compound, symmetry, theory, relative contribution of polar optical phonons to electron scattering in the pure crystal at 600 K [%], AMSET n-type PF_best/PF_worst at 600 K and the optimal doping for the best axis, maximum n-type power factor along the best axis at 600 K (AMSET) [μW/(cm K²)], electrical conductivity at an electron concentration of 10¹⁹ cm⁻³ and 600 K (AMSET) [S/cm], AMSET-calculated mobility at 600 K for an electron concentration of 10¹⁹ cm⁻³ [cm²/Vs]
ordered Cd0.75Zn0.25Se, "P-43m, #215", "AMSET without the carriers' screening of phonons (r2SCAN's bands fitted to HSE06's, with spin-orbit coupling)", 96, 1.0, 3.9, 192, 120